Computed values

When Sm2(CN2)3 (C2/m, monoclinic) (300 K) is calculated with DFT (r2SCAN), the frequency at 50% cumulative lattice thermal conductivity is 66 cm^-1 and the frequency at 90% cumulative lattice thermal conductivity is 150 cm^-1.

We ran DFT (r2SCAN) on lenaite (silver iron sulfide) (300 K) and found that its frequency at 50% cumulative lattice thermal conductivity is 25 cm^-1 and its frequency at 90% cumulative lattice thermal conductivity is 105 cm^-1.

We ran DFT (r2SCAN) on MgInAlS4 (I-4, tetragonal) (600 K) and found that its frequency at 50% cumulative lattice thermal conductivity is 38 cm^-1 and its frequency at 90% cumulative lattice thermal conductivity is 73 cm^-1.

When Sr2FeSbO6 (P21/c) (at 600 K) is calculated with r2SCAN+U, the frequency at 50% cumulative lattice thermal conductivity is 89 cm^-1 and the frequency at 90% cumulative lattice thermal conductivity is 377 cm^-1.

We ran r2SCAN+U on RbMo(SO4)2 (P-3, trigonal) (300 K) and found that its frequency at 50% cumulative lattice thermal conductivity is 47 cm^-1 and its frequency at 90% cumulative lattice thermal conductivity is 272 cm^-1.

When NiPtF6 (P-31c, trigonal) (300 K) is calculated with r2SCAN+U, the frequency at 50% cumulative lattice thermal conductivity is 57 cm^-1 and the frequency at 90% cumulative lattice thermal conductivity is 160 cm^-1.

When ScSbSe3 (R3m) (at 300 K) is calculated with r2SCAN+rVV10, the frequency at 50% cumulative lattice thermal conductivity is 38 cm^-1 and the frequency at 90% cumulative lattice thermal conductivity is 96 cm^-1.

When MgCdTe2 (Pm) (at 300 K) is calculated with r2SCAN+rVV10, the frequency at 50% cumulative lattice thermal conductivity is 22 cm^-1 and the frequency at 90% cumulative lattice thermal conductivity is 54 cm^-1.

When Li4P2O7 (P-1) (at 600 K) is calculated with DFT (r2SCAN), the frequency at 50% cumulative lattice thermal conductivity is 59 cm^-1 and the frequency at 90% cumulative lattice thermal conductivity is 170 cm^-1.

When MgZn2F6 (P42/mnm, tetragonal) (300 K) is calculated with DFT (r2SCAN), the frequency at 50% cumulative lattice thermal conductivity is 75 cm^-1 and the frequency at 90% cumulative lattice thermal conductivity is 199 cm^-1.

We ran r2SCAN+U on AlVSbO6 (P42nm) (at 300 K) and found that its frequency at 50% cumulative lattice thermal conductivity is 91 cm^-1 and its frequency at 90% cumulative lattice thermal conductivity is 279 cm^-1.

We ran r2SCAN+rVV10 on BaAu2SiSe3S (P1) (at 600 K) and found that its frequency at 50% cumulative lattice thermal conductivity is 26 cm^-1 and its frequency at 90% cumulative lattice thermal conductivity is 68 cm^-1.

We ran DFT (r2SCAN) on CaLaMgAl2Si3O12(OH) (P21/m, monoclinic) (600 K) and found that its frequency at 50% cumulative lattice thermal conductivity is 75 cm^-1 and its frequency at 90% cumulative lattice thermal conductivity is 467 cm^-1.

When LiNdTi2O6 (Pmc21, orthorhombic) (600 K) is calculated with DFT (r2SCAN), the frequency at 50% cumulative lattice thermal conductivity is 64 cm^-1 and the frequency at 90% cumulative lattice thermal conductivity is 272 cm^-1.

When lithium strontium orthosilicate (P3121, trigonal) (600 K) is calculated with DFT (r2SCAN), the frequency at 50% cumulative lattice thermal conductivity is 66 cm^-1 and the frequency at 90% cumulative lattice thermal conductivity is 220 cm^-1.

We ran r2SCAN+U on MgCoPdO4 (Imma, orthorhombic) (300 K) and found that its frequency at 50% cumulative lattice thermal conductivity is 69 cm^-1 and its frequency at 90% cumulative lattice thermal conductivity is 160 cm^-1.

When boron phosphide (R-3m, rhombohedral) (300 K) is calculated with DFT (r2SCAN), the frequency at 50% cumulative lattice thermal conductivity is 193 cm^-1 and the frequency at 90% cumulative lattice thermal conductivity is 344 cm^-1.

We ran r2SCAN+U on CoAs2O6 (P-31m, trigonal) (600 K) and found that its frequency at 50% cumulative lattice thermal conductivity is 107 cm^-1 and its frequency at 90% cumulative lattice thermal conductivity is 367 cm^-1.

When monoclinic potassium erbium double tungstate (600 K) is calculated with DFT (r2SCAN), the frequency at 50% cumulative lattice thermal conductivity is 56 cm^-1 and the frequency at 90% cumulative lattice thermal conductivity is 441 cm^-1.

We ran DFT (r2SCAN) on Sr2AlRuO6 (Fm-3m) (at 600 K) and found that its frequency at 50% cumulative lattice thermal conductivity is 133 cm^-1 and its frequency at 90% cumulative lattice thermal conductivity is 374 cm^-1.

When Er2O2(CN2) (P-3m1, trigonal) (300 K) is calculated with DFT (r2SCAN), the frequency at 50% cumulative lattice thermal conductivity is 75 cm^-1 and the frequency at 90% cumulative lattice thermal conductivity is 168 cm^-1.

We ran DFT (r2SCAN) on KHC3O2 (P21/c, monoclinic) (300 K) and found that its frequency at 50% cumulative lattice thermal conductivity is 42 cm^-1 and its frequency at 90% cumulative lattice thermal conductivity is 103 cm^-1.

We ran r2SCAN+U on nickel(III) phosphate (Pnma, orthorhombic) (300 K) and found that its frequency at 50% cumulative lattice thermal conductivity is 71 cm^-1 and its frequency at 90% cumulative lattice thermal conductivity is 178 cm^-1.

We ran DFT (r2SCAN) on CoGa2Se4 (I-4, tetragonal) (600 K) and found that its frequency at 50% cumulative lattice thermal conductivity is 41 cm^-1 and its frequency at 90% cumulative lattice thermal conductivity is 82 cm^-1.